Simulation summary

Within r2SCAN, In<sub>31</sub>RuO<sub>32</sub> (I4mm) is found to have a modulus of elasticity in shear of 27 GPa and a Young modulus of 75 GPa.
SnGe<sub>2</sub>Si (I-42d) was studied in r2SCAN, where its E<sub>f</sub> equals 0.04 eV/atom.
CaMgGeO<sub>4</sub> (Pnma) was studied in derived from HSE06, and from the study of self-trapping (r²SCAN, with the carrier's self-interaction removed), with any spin-orbit correction, where its calculated band gap (including any spin-orbit correction) minus the self-trapped hole level depth equals 3.58 eV.
Within r2SCAN, Mn2Co3Si (P-3m1) is found to have a largest atomic magnetic moment of 3.05 μ_B, a saturation magnetization of 1.58 T, a spin polarization ratio at the Fermi energy (absolute value) of 100 % and a min(E<sub>non</sub>-FM) − E<sub>FM</sub> of 75 meV per magnetic atom.
Within r²SCAN+rVV10, the Tl<sub>2</sub>MnCl<sub>4</sub>(10-1) surface (P2<sub>1</sub>/m) is found to have a VBM depth below vacuum of 5.89 eV.
the B33 nickel titanium(010) surface (spin-unpolarized) was studied in r2SCAN, where its work function Φ equals 4.00 eV.
Within HSE06, Cs<sub>24</sub>Cr<sub>7</sub>MoO<sub>28</sub> (P1) is found to have a calculated band gap of 1.86 eV.
Within r2SCAN, LaMg6Zn4 (P-6m2) is found to have an average volume per atom of 20.4 Å3/atom.